Calculated properties

[PET-OMat-S+D3(BJ) (machine-learned potential)] SnSeS in I2₁2₁2₁ (remark: doubtful: it relaxed to a cell whose proportions differ from the given one's by over 8%): enthalpy of mixing ΔH_mix from the I-42d end members SnSe₂ and SnS₂ = 3.198 meV atom⁻¹
[HSE12s] Sn2Se3S in C2 (remark: doubtful: it includes the strain energy of another functional's geometry): enthalpy of mixing ΔH_mix from the I-42d end members SnSe₂ and SnS₂ = 1.847 meV atom⁻¹